DFT results

tetragonal Ca₂LaY (#99) by HSE06 -> density of states within about 0.2 eV of the Fermi level 1.240 states/eV per atom, mean Fermi velocity 1.872 10⁵ m/s